Simulation summary

Crystal & Symmetry & Case & Functional & Remark & Result \\
\hline
Cd$_3$S$_2$Te(010) surface & #43 & film 6.4 angstroms in thickness & GGA-PBEsol & - & ionization energy 5.69 eV \\
ZrSeTe & #11 & 2D sheet, 2 ML & rVV10 & - & work function 5.13 eV \\
MgPb$_2$Se$_3$ & #164 & Bi substituting for Se (next to 6 Pb), 1 out of 12 & BLYP+SOC & doubtful: it includes the strain energy of another functional's geometry & energy of substitution 2.09 eV \\
Hf$_2$TiSi$_2$ & #127 & - & GGA-PBEsol & - & average DOS within approximately ±0.4 eV of the Fermi level 0.784 states/eV per atom; Voigt–Reuss–Hill shear modulus 105.6 GPa; E$_{VRH}$ 257.7 GPa; elastic stiffness coefficient c$_{11}$ 294.8 GPa; elastic stiffness coefficient c$_{12}$ 74.19 GPa; elastic stiffness coefficient c$_{13}$ 106.0 GPa \\
Zr$_4$TiN$_5$(110) surface & #87 & film 10.0 angstroms in thickness & r²SCAN+SOC & - & average DOS within approximately ±0.2 eV of the Fermi level 0.388 states/eV per atom \\
SrLaY$_2$Co & #123 & neutral Y-on-Sr antisite defect, 30-site supercell & r²SCAN+rVV10+SOC & - & average DOS within approximately ±0.4 eV of the Fermi level 1.131 states/eV per atom \\
Al$_7$SiP$_6$As$_2$ & #1 & closely spaced impurity pair & HSE & - & calculated width of the largest electronic gap close to E$_F$ 1.833 eV; calculated electronic gap between occupied and empty levels 0.000 eV \\
TiAl$_2$(010) surface & #59 & film 5.6 angstroms in thickness & r²SCAN & - & work function 3.99 eV \\